Computed values

Within r2SCAN molecular dynamics, the recoil ejection of GeCl2 from the surface of initially bare Ge(100), with buckled dimers (p(2×2)), then modified (added Cl: 12.5 per nm²) (kick along the outward normal to the group GeCl2 as a whole, which has 2 Ge-Ge bonds to the surface and whose Ge lies 1.46 Å below the highest atom, 1.28 nm² cell at 0 K, one trajectory after a recoil of 3.313 eV) is found to have a ΔE_pot at 24.79 fs of 0.57 eV, a ΔE_pot at 56.02 fs of 1.41 eV, a ΔE_pot at 96.21 fs of 2.09 eV, a ΔE_pot at 149.79 fs of 2.31 eV, a ΔE_pot at 216.77 fs of 2.62 eV and a ΔE_pot at 297.15 fs of 2.67 eV.